First-principles data

Task: estimate the SCAN result for Mn2P2S3Se3 (R3).
Answer: magnetic moment per atom 0.00 μB per atom

Q: What does LDA give for Nb2CN (P4/mmm)?
A: The near-Fermi-level density of states (DOS, window half-width ≈ 0.2 eV) is 0.449 states/eV per atom and the average vF is 7.660 10⁵ m/s.